DFT results

[DFT-r2SCAN] Hf₄In₃C₂ in P6₃/mmc, hexagonal: mass density = 10.74 g/cm3, energy above the convex hull of competing phases = 18 meV per atom, atomisation energy per atom = 6.03 eV/atom, N(EF) = 0.29 per eV per atom
[DFT-r2SCAN] Cr in Im-3m, no spin: mass density = 7.63 g/cm3, atomisation energy per atom = 3.21 eV/atom, N(EF) = 0.583 per eV per atom [lab value: Cr (Im-3m): cohesive energy 4.12 eV per atom (sublimation energy); Cr (bcc, Im-3m): density 7.1 g/cm³]
[r²SCAN+rVV10] Ti₂₇S₅₂ in C2, monoclinic: mass density = 3.14 g/cm3, energy above the convex hull of competing phases = 17 meV per atom, atomisation energy per atom = 5.22 eV/atom, N(EF) = 0.39 per eV per atom
[r²SCAN+rVV10] SrLa₃Si₄ in Imm2, orthorhombic: mass density = 4.92 g/cm3, energy above the convex hull of competing phases = 19 meV per atom, atomisation energy per atom = 4.98 eV/atom, N(EF) = 0.49 per eV per atom